formula; symmetry; system; method; remark; result
Ge-doped tetragonal Hf0.5Zr0.5O2 (P42/nmc) with 6.25% of the cation sites substituted; -; coherent with the (111) plane of the polar phase at 0% biaxial strain, in its own most stable orientation, one SQS supercell (Hf15Zr15Ge2O64); DFT (r2SCAN); "the same calculation in r2SCAN+rVV10 missed its lab check; the tetragonal cell has distorted in this method"; energy relative to the polar orthorhombic Pca2_1 film 6.4 meV per formula unit
α-quartz SiO2; P3221; B on Si's site next to S on O's site, charge -1, C1 symmetry; DFT (r2SCAN); -; "mean separation of the defect's boron atom from 3 neighbouring oxygen atoms 1.440 Å; total spin magnetic moment 0 Bohr magnetons"
an isolated pair of neutral He and As atoms; -; lowest electronic state found, positive if the As end is positive; scalar-relativistic r2SCAN; -; "dipole moment with the atoms 0.07 Å apart -0.57 D; dipole moment with the atoms 0.1 Å apart -0.44 D; dipole moment with the atoms 0.125 Å apart -0.35 D; dipole moment with the atoms 0.15 Å apart -0.34 D; dipole moment with the atoms 0.2 Å apart -0.44 D; dipole moment with the atoms 0.25 Å apart -0.57 D"
gaseous C2H5F; -; name: fluoroethane; ωB97M-V//ωB97X-D3(BJ); -; cation energy change on optimisation from the neutral molecule's geometry -0.80 eV
Ti(CH3)Cl(ads) → Ti(CH3)(ads) + Cl(ads) on TiN(100) with mixed N/Ti termination; -; -; RPBE//rev-vdW-DF2; -; activation barrier relative to the adsorbed reactant 1.51 eV
F_O in amorphous In-Ga-Zn-O (In:Ga:Zn = 2:1:3); -; O site, original bond lengths 1.87 Å (Ga) and 1.97, 2.02, 2.20 Å (Zn); DD-PBE0; "a learned potential made the glass; not checked against measurements; one site in one model"; "ΔE_rxn of O vacancy filling (½F2 reference, charge 0 → +1, EF = EC, negative when favored) -4.74 eV; ΔE_rxn of O vacancy filling (½F2 reference, charge +2 → +1, EF = EC, negative when favored) -4.52 eV"
interstitial O2 in a-InGaZnO with In:Ga:Zn = 2:1:1; -; void-adjacent site where it sits as triplet O2 in charge state 0, one O not bonded to any metal, the other bonded to Zn at 2.49 Å; HISS; "a learned potential made the glass; not checked against measurements, and a related check on crystals missed; one site in one model; includes a lasting rearrangement of the glass"; "(0/2−) transition level below the conduction band 0.68 eV; (−/2−) double acceptor level below the conduction band 0.52 eV"
InGaZnO4 (amorphous); -; "Ga atom (bonded to 4 O; 3.46 Å from the defect) at an O vacancy (charge +2; the missing O was bonded to 1 Ga and 2 Zn; nearest metals Zn at 2.2 Å, Ga at 2.5 Å, Zn at 2.8 Å, Ga at 3.1 Å and Ga at 3.5 Å)"; LAK on r2SCAN geometries; "such values missed their lab check; a learned potential made the glass"; ⁷¹Ga quadrupolar coupling constant C_Q 24.8 MHz
monoclinic ZrO2; P21/c; interstitial H, net spin 1 μB at charge 0 and 0 μB at charge -1, in a metastable form at charge 0; DD-r2SCAN; "one charge is never the lowest (negative U); such values missed their lab check"; emission FWHM at 0 K for electron capture in charge state 0 0.64 eV
CoCp(CO)2 adsorbed on a free sheet of graphene; -; not dissociated, surface concentration 0.77E14 cm-2; r2SCAN+rVV10; not checked against measurements; binding energy to the surface (negative if bound) -0.53 eV
polar Pca2₁ phase of ZrO2 with 3.12 cat.% Ba and compensating vacancies on 1.56% of O sites; -; (001) film, +3% biaxial strain, one Zr31BaO63 SQS; r2SCAN+rVV10; not checked against measurements; "lattice constant a 5.450 Å; lattice parameter b 5.214 Å; c-axis lattice constant 5.030 Å"
Cl substituting for Ru at the coincidence interface of RuAl(110) with Ti-terminated TiN(111); -; lowest-energy site, one solute atom per 1.64 nm², 13:21 surface unit cell match, twist angle 11.3°, TiN strain 1.7% and -1.2%; DFT (r2SCAN); an idealized interface, with no sites tried inside the TiN; "solute-to-nearest-Ti distance for the Cl solute 2.39 Å; solute-to-nearest-Ru distance for the Cl solute 2.56 Å; solute-to-nearest-Al distance for the Cl solute 2.59 Å; solute-to-nearest-N distance for the Cl solute 3.23 Å; q_Bader of the Cl solute -1.02 e; Hirshfeld magnetic moment of the Cl solute 0.00 Bohr magnetons"